Computed values

With PBE, we obtain for Hf₁₂As₂S₁₉Se₃ (P1, No. 1) (far pair) (remark: doubtful: it includes the strain energy of another functional's geometry) an E_int of the pair (< 0 for attraction) of -0.223 eV.